Q: What does HSE06 give for grossite calcium dialuminate?
A: The calculated least direct gap is 6.24 eV and the calculated band gap with spin-orbit coupling is 6.18 eV.

Task: estimate the r²SCAN+U result for tetragonal GaTaVO₆ (P4₂nm).
Answer: calculated least direct gap 1.57 eV and calculated band gap with spin-orbit coupling 1.55 eV

Q: What does HSE06 give for orthorhombic La₃AlSe₆ (Cmc2₁)?
A: The calculated least direct gap is 2.60 eV and the calculated band gap with spin-orbit coupling is 2.58 eV.

Task: estimate the HSE06 result for hexagonal KUO₂(CO₃) (P6₃/mmc).
Answer: calculated least direct gap 3.36 eV